DFT results

| compound | symmetry | experiment | method | result |
|---|---|---|---|---|
| NaGa2H7 | R-3c | - | DFT (r2SCAN) | net moment 0.00 μB/atom |
| antifluorite rubidium telluride | - | - | r²SCAN with spin-orbit coupling | spin splitting at the valence edge in r2SCAN 0.000 meV; Rashba coefficient of the valence edge in r2SCAN 0.00 eV Å; spin splitting at the conduction edge in r2SCAN 0.000 meV; Rashba coefficient of the conduction edge in r2SCAN 0.00 eV Å; valley splitting of the valence edge in r2SCAN 0.000 meV |
| La(OH)3·5H2O | Cm | - | r²SCAN+rVV10 | calculated least direct gap 4.91 eV |
| BaCo3O6 | P6_3/m | - | hybrid DFT (HSE06) | band gap by HSE06 2.70 eV |
| rock-salt lanthanum nitride | Fm-3m | density = 6.73 g/cm³, cohesive energy = 6.244 eV per atom (heats of formation) | DFT (r2SCAN) | density 6.80 g/cm³; cohesive energy 5.88 eV/atom |
| GeHCl3 | P2_1/c | - | r²SCAN+D4 | density 2.33 g/cm³; energy above competing phases 5 meV/atom |
| americium hexaboride | Pm-3m | - | DFT (PBE) | volume 10.1 Å³/atom |
| Li2Co2(SO4)3 | Fmm2 | - | r²SCAN+U | energy of formation -1.74 eV/atom |
| SrI2 | P-3m1 | SrI2 (Pbca): density = 4.55 g/cm³ | vdW-DF3-opt2 | density 4.26 g/cm³; energy above competing phases 15 meV/atom |
| Y2Hf5O13 | P1 | - | DFT (PBE) | volume 12.2 Å³/atom |
| Fe3Co4B | Cmcm | - | DFT (PBE) | energy of formation -0.10 eV/atom |
| KAu3Te2 | P-3m1 | - | hybrid DFT (HSE06) | calculated least direct gap 1.97 eV |